First-principles data

We ran r2SCAN+rVV10 on a free-standing (110) film of 10 cation layers cut from polar orthorhombic (Pca21) Hf0.5Zr0.5O2 (polar axis c, Hf and Zr in alternate planes, bare) (remark: not checked against measurements) and found that its in-plane surface stress τ in the direction of the 5.06 Å cell vector (positive in tension) is -2.57 N/m, its surface stress f_⊥ (perpendicular to the 5.06 Å cell edge, positive for tension) is 0.75 N/m and its magnitude of the surface shear stress along the 5.06 Å cell edge is 0.02 N/m.
When a vacuum-separated ZrO2 (001) slab containing 6 cation planes and constructed from the non-centrosymmetric orthorhombic structure (space group Pca2_1) (P along [001], double-sided H2O adsorption (1 per face) with 1 H⁺ removed at P+ and re-adsorbed at P−, all per 27 Å² cell) is calculated with r2SCAN+rVV10 (remark: not checked against measurements), the in-plane surface stress τ in the direction of the 5.06 Å cell vector (positive in tension) is 0.91 N/m, the surface stress f_⊥ (perpendicular to the 5.06 Å cell edge, positive for tension) is -0.20 N/m and the magnitude of the surface shear stress along the 5.06 Å cell edge is 2.09 N/m.